DFT results

formula; symmetry; system; functional; remark; ΔHf [eV atom⁻¹]; experiment
InScO3; P63/mmc; -; MACE-MPA-0+D3(BJ) (machine-learned potential); -; -2.73; -
As1 F6 K1 Rb2; Fm-3m; -; SevenNet-l3i5+D3(BJ) (machine-learned potential); -; -2.64; -
Ag1 P2 S6 Sc1; P-31c; nanosheet, 1L nanosheet; LDA; -; -0.77; -
Ni2SeTe; P4mm; sheet, 1 layer; r2SCAN; doubtful: it includes the strain energy of another functional's geometry; -0.13; -
Ag3 Au1 Cs4 O4; Fmm2; -; PBE+D3(BJ); -; -0.88; -
As1 Ge1 Mg1 P1; R3m; -; PBE+D3; doubtful: it includes the strain energy of another functional's geometry; -0.13; -
Al1 F9 In2; P-3m1; -; PET-MAD-S 1.6 (machine-learned potential); -; -3.15; -
hexagonal lanthanum trichloride; P63/m; -; r2SCAN+D3(BJ)-ATM; -; -2.86; formation enthalpy = -263.6 kcal/mol (298 K)
Co1 Fe2 Ni1; Imm2; -; LDA; doubtful: it includes the strain energy of another functional's geometry; 0.12; -
CuRu3; Pm-3m; -; BLYP; doubtful: it includes the strain energy of another functional's geometry; 0.41; -
Cu2 Ni1; Immm; -; PBEsol; -; 0.02; -
CsSnIBr2; P4/mmm; -; PBEsol; -; -1.27; -
Hf3 S1 Se5; Cm; -; LDA; doubtful: it includes the strain energy of another functional's geometry; -1.38; -
Br2 Cl3 Na5; C2/m; -; BLYP; doubtful: it includes the strain energy of another functional's geometry; -1.93; -
WMoC2; P-6m2; -; PET-MAD-S 1.6 (machine-learned potential); -; -0.21; -
Al1 As5 Ga7 P3; Pm; -; PBEsol; -; -0.36; -
bismuth orthotantalate; I41/amd; -; PBE; doubtful: it includes the strain energy of another functional's geometry; -2.11; -
B1 Ni6 Si2; P-62m; -; MACE-MPA-0 (machine-learned potential); -; -0.49; -
brucite-type H2CoO2; -; nanosheet, 1L nanosheet; rev-vdW-DF2; -; -0.80; -
Au1 Pd1 Sn8; C222; -; PBEsol; doubtful: it includes the strain energy of another functional's geometry; -0.17; -
Na3Li3Bi2; P-6m2; -; MACE-MPA-0 (machine-learned potential); -; -0.39; -
In1 Ti1; P4/mmm; -; PET-OMAD-S (machine-learned potential); -; -0.21; -
Cl6 In1 Li1 Rb2; Fm-3m; -; PBEsol; -; -1.68; -
InGa3SbP3; R3m; -; LDA; -; -0.23; -